Computed values

## LiInSeS (I2<sub>1</sub>2<sub>1</sub>2<sub>1</sub>)
r2SCAN+rVV10 results
calculated minimum direct energy gap: 2.385 eV

## Yb<sub>2</sub>ScInO (P4/mmm)
GGA-PBEsol results
formation energy from the elements: -1.51 eV/atom

## TaNi<sub>2</sub>Ag (P4/mmm), in the VNi<sub>2</sub>Ag lattice
DFT-LDA results
electronic density of states near the Fermi level (within about 0.2 eV): 0.689 states/eV per atom

## PdNi<sub>3</sub>Si<sub>4</sub> (Amm2), +2% (100) biaxial strain
vdW-DF-cx results
electronic density of states near the Fermi level (within about 0.2 eV): 0.294 states/eV per atom

## BaCaZnTe<sub>3</sub> (Cmcm)
GGA-PBEsol results
atomic volume: 31.9 Å³ per atom

## Hf4ZnGeC2 (P-6m2), on the lattice of Hf4AuGeC2
r²SCAN results
average distance from each atom to its closest neighbor: 2.429 Å
average distance from the Zn site to its 12 nearest neighbors: 3.115 Å

## C16 Zr<sub>2</sub>Ni
PBEsol+DMFT results
largest lasting magnetic moment of any d shell in the paramagnetic regime: 0.047 μ_B
max. instantaneous d moment: 1.039 μ_B
quasiparticle mass renormalization: 1.049

## AgNi<sub>2</sub>InSb (P3m1)
PBEsol+DMFT results
calculated band gap: 0.00 eV